First-principles data

Formula  Symmetry  Case  observed  Method  Lowest optical phonon at the zone centre (negative if imaginary) [cm⁻¹]  Mean electronic relative permittivity  Long-wavelength refractive index (mean over directions)
H-type La2Si2O7  P-1  -1.5% uniaxial strain along [010]  unstrained La2Si2O7 (phase not stated): refractive index = 1.752 (at 589 nm, least principal value)  DFT (r2SCAN)  52.42  3.475  1.864